Simulation summary

At the DFT-r2SCAN level, hexagonal Rh₃Pa₃Th₄ (P6₃mc) (remark: the magnetic order is undecided) shows a largest atomic moment of 0.18 μB, a magnetisation of 0.04 T, a size of the spin polarisation at Fermi level of 6 % and a lead of parallel spins over the best other order of 0.2 meV per magnetic atom.
According to r2SCAN+rVV10, ThZrCl8 (C2) has a density of 3.75 g/cm³ and a cohesive energy of 4.58 eV/atom.
At the DFT-r2SCAN level, tetragonal Ni₂FeTa₆ (I4/mcm) shows a magnetic moment of 0.00 μB per atom.
According to DFT-r2SCAN, trigonal Mo₂ScKO₈ (P-3m1) has a magnetic moment of 0.00 μB per atom.